Computed values

Compound	Space group	Functional	Mean atomic volume [Å^3/atom]
Mn2Fe4CoNi4Pd	Pmm2, no. 25	PBEsol	11.1
Nb4Rh4AsP3	Pm, no. 6	r2SCAN	14.5
CuSn4	Ccce, no. 68	r2SCAN	24.0
In2Al2BAs5	Cm, no. 8	r2SCAN	22.8